DFT results

| Crystal | Case | Functional | Remark | Result |
|---|---|---|---|---|
| WOCl4/Si(100)-(2×1) with OH and H on opposite ends of each dimer and every OH on the same side of the row | not dissociated, surface concentration 0.85E14 cm-2 | r2SCAN+rVV10 | the gap nearly closes, so it's sensitive to the cell and method | d_min(W_ads-O_surf) 2.30 Å; smallest H-acceptor separation among surface-donated O-H···Cl hydrogen bonds 2.33 Å; largest change in W-Cl bond length on adsorption 0.072 Å; largest change in W-O bond length on adsorption 0.007 Å |
| W(NtBu)2(NMe2)2 adsorbed on bare α-Al2O3(0001) | not dissociated, surface concentration 0.73E14 cm-2 | r2SCAN+rVV10 | - | d_min(W_ads-O_surf) 2.40 Å; d_min(N_ads-Al_surf) 1.90 Å; largest change in W-N bond length on adsorption 0.237 Å; largest change in C-N bond length on adsorption 0.059 Å; largest change in d(C–C) from the free to the adsorbed molecule -0.014 Å |